## methylated amorphous SiO2 (a model of SiOCH), with 2.8 Si-CH3 and 1.4 OH per nm², carrying the product of O-H* + Ru(tmm)(CO)3 → O-Ru(CO)3(tmm·H)*, reaction Ru(CO)3(tmm·H)* + H2 → RuH(CO)3* + tmm·H2, 1.45 nm² supercell, gas pressure 10 Pa
transition-state theory on rev-vdW-DF2//r²SCAN+rVV10 results
remark: not checked against measurements; one patch of a glass that a learned potential made; the precursor's own reaction is doubtful; the slab may have a lower form
log10 of net reaction events per site per second at 150 °C, disregarding competing reactions: -10.8
log10 of net reaction events per site per second at 250 °C, disregarding competing reactions: -8.2
log10 of net reaction events per site per second at 350 °C, disregarding competing reactions: -6.4
log10 of net reaction events per site per second at 450 °C, disregarding competing reactions: -5.1